- HCl on β-Si3N4(0001) with surface coverages of 6.0 OH/nm² and 6.0 NH/nm², 0.67 intact molecules per nm²: HSE06-D3//r2SCAN+rVV10 (remark: not checked against measurements; the surface is metastable, as it has a lower form) adsorption energy (negative if bound) -0.36 eV
- N2 adsorbed on fluorinated wurtzite ZnO(10-10), with 11.9 F per nm², coverage 0.75 per nm², intact: ωB97M-V//r2SCAN+rVV10 (remark: not checked against measurements; the surface is metastable, as it has a lower form) adsorption energy (negative if bound) -0.18 eV